Computed values

Formula	Space group	Case	Method	Remark	Result
alpha-Al₂O₃	-	interstitial Ag atom (Agᵢ), charge +2, spin 1/2, about Ci symmetry, nucleus: Al with 6 O at 1.79 to 2.10 Å, 2.3 Å from the atom with the most spin, mean of 2 alike	PBEsol on HSE06 geometries	-	²⁷Al quadrupolar coupling constant -1.47 MHz; Voronoi spin population of the atom -0.004 electrons
ZrSi₂	Cmcm	Cd in solid solution, chemical potentials bounded by the elemental phases or spontaneous vacancy formation, competing compounds not considered	optB86b-vdW on r2SCAN geometries	the same calculation in r2SCAN missed its lab check	equilibrium Ea for Si-vacancy-assisted diffusion from the ground-state site, Zr-rich 1.22 eV; equilibrium activation energy Q for diffusion via Si vacancies in the Si-rich limit, measured from its lowest-energy site 2.22 eV
NiSi₂	Fm3̄m	vacancy-mediated migration of Ti, replacing nickel, with a nickel-site vacancy as its partner	RPBE on r2SCAN geometries	not checked against measurements; an upper bound; activation energies built on it missed their lab check	migration barrier in all three dimensions 1.81 eV; highest saddle-point energy for solute jumps, relative to the most stable solute–vacancy pair 1.75 eV
reaction MoCp2Cl2* → MoCpCl2* + (Cp)* on Mo(110) precovered with 9.1 CO per nm²	-	lateral cell area: 1.75 nm²	rev-vdW-DF2	this method missed its lab check on clean surfaces' barriers; the barrier may be far too high, as the path may not begin at the reactant's lowest pose; any barrier to entering the layer is left out; no saddle, and the path may rise further	highest energy on the proposed pathway, relative to the vapor-phase reactant -0.89 eV
gas-phase dissociation Cu(nacnac)(C2H4)⁺ → Cu(nacnac)⁺ + C2H4	-	nacnac: N,N'-dimethyl-2,4-pentanediiminato	ωB97M-V//ωB97X-D3(BJ)	not checked against measurements	dissociation energy D_0 1.50 eV
an O vacancy near the interface of amorphous La2O3 on amorphous SiO2	-	2.9 Å into the amorphous La2O3 from interface 2, at a site bonded to 4 La	HSE06	one site in one model; the glass itself may hold the carrier; includes a wider rearrangement of the stack; the carrier is trapped on other atoms nearby; not converged with the cell's size; this method missed its lab check; includes rebonding	vertical CTL (0 → +1) referenced to the VBM of a-La₂O₃ 3.48 eV; relaxation energy after the vertical transition from charge 0 to +1 0.87 eV; ΔQ = (Σ mi ΔR_i²)^½ between charge states +1 and 0 5.2 amu^½ Å
diamond-cubic Ge	Fd-3m	S on Ge's site next to a vacancy of Ge, net spin 1 μB at charge -1 and 0 μB at charge -2	HSE06	less sure for a partly filled level; depends on the cell's size; from an extrapolated curve; such barriers missed their lab check, and real ones can be far lower	classical electron trapping barrier from configuration-coordinate potential energy curves, defect charge -1 before capture 0.18 eV; Eb,p (classical, CC diagram, q = -2 before capture) 0.93 eV
gas-phase dissociation Ni(Me-amd)2 → Ni(Me-amd) + Me-amd	-	Me-amd: N,N'-dimethylacetamidinato	B2GP-PLYP-D3(BJ)//ωB97X-D3(BJ)	not checked against measurements	BDE at 0 K 3.40 eV
SiGe (F-43m) with V on 6.25% of the Si sites (1.5×10²¹ cm⁻³)	-	ordered alloy, periodic array of neutral dopants, at the undoped r2SCAN lattice, no spin-orbit coupling	TASK on r2SCAN geometries	not checked against measurements	total magnetization per dopant atom 2.78 Bohr magnetons; μ(V) 2.52 Bohr magnetons; spin moment on the atoms adjacent to V -0.16 Bohr magnetons
α-cristobalite SiO₂(101) with single silanols (one OH per surface Si) at 4.9 per nm²	-	reaction O-Sb(NMe2)2* + H → O-Sb(NMe2)(NMeCH2)* + H2 (hydrogen abstraction by a radical; following O-H* + Sb(NMe2)3 → O-Sb(NMe2)2* + HNMe2; the grafted Sb is bonded to one O of the surface), lateral cell area of 1.63 nm²	rev-vdW-DF2//r2SCAN+rVV10	not checked against measurements	barrier height referenced to the adsorbed state -0.04 eV; TS energy vs. separated reactants -0.17 eV; reverse barrier from an intermediate 0.68 eV; overall kinetic barrier for reaction and desorption (largest cumulative climb between any state and a later one) 0.05 eV
hydroxylated bixbyite Y2O3(111), with 3.1 bridging OH per nm²	-	reaction O-H* + O-Y(MeCp)2* → (O)2Y(MeCp)* + MeCpH (later ligand exchange; following O-H* + Y(MeCp)3 → O-Y(MeCp)2* + MeCpH; the grafted Y is bonded to one O and one OH of the surface), 1.94 nm² cell	HSE06-D3(BJ)//r2SCAN+rVV10	not checked against measurements	energy required to desorb the gaseous product 0.18 eV
Rh	Fm3̄m	relaxed [111] tensile loading at a fixed hydrostatic pressure of 4 GPa, with the pressurized crystal as the stress and strain reference	r2SCAN	run without spin, though a magnetic state lies lower at the highest stress; past the first instability in r2SCAN	deformation enthalpy at 10% elongation 164.3 meV atom⁻¹; deformation enthalpy at 12.5% elongation 238.6 meV atom⁻¹; deformation enthalpy at 15% elongation 318.8 meV atom⁻¹; deformation enthalpy at 17.5% elongation 402.6 meV atom⁻¹; deformation enthalpy at 20% elongation 488.4 meV atom⁻¹; deformation enthalpy at 22.5% elongation 574.6 meV atom⁻¹
amorphous InGaZnO_x (In/Ga/Zn molar ratio 1/1/2)	-	O atom (bonded to 1 In, 1 Ga and 1 Zn; 2.83 Å from the defect) at interstitial H (charge -1; as a hydroxyl; nearest metals Ga at 2.3 Å, Zn at 2.4 Å, In at 3.0 Å, Ga at 3.1 Å and In at 3.1 Å)	r2SCAN	such values missed their lab check; a learned potential made the glass; it may ionize in a larger cell; metals trap two of the electrons, and in HSE06 such forms are almost never as stable as charge +1	¹⁷O quadrupolar coupling constant C_Q 5.25 MHz; asymmetry parameter η of the electric field gradient tensor 0.76
zincblende GaAs	-	interstitial N atom (Nᵢ), N↑ − N↓ equivalent to 1 μB at q = 0 and 0 μB at q = -1	HSE06	such energies were too low in their lab check	optical ionization energy (vertical) for electron detrapping from charge -1 0.81 eV; vertical emission energy for radiative hole capture at charge state -1 0.54 eV
MoP	P6̄m2	interstitial Cr atom (Crᵢ)	r2SCAN	-	QTAIM atomic charge q(Cr) 0.37 e; atomic magnetic moment of chromium 0 Bohr magnetons; relaxation volume 15.8 Å3; minimum Cr-P distance 2.13 angstrom; minimum Cr-Mo distance 2.35 angstrom
amorphous In-Ga-Zn oxide (In:Ga:Zn = 3:2:1)	-	O atom (bonded to 2 Ga and 2 Zn; 3.91 Å from the defect) at an O vacancy with one H 2.3 Å away (charge -1; as H on metal; the missing O was bonded to 2 In and 2 Ga; the metals nearest to the vacant site are In at 1.8 Å, Ga at 2.2 Å, In at 2.4 Å, Ga at 2.4 Å and In at 2.8 Å)	LAK on r2SCAN geometries	such values missed their lab check; a learned potential made the glass; metals trap two of the electrons, and in HSE06 such forms are almost never as stable as charge +1	¹⁷O quadrupolar coupling constant C_Q 2.27 MHz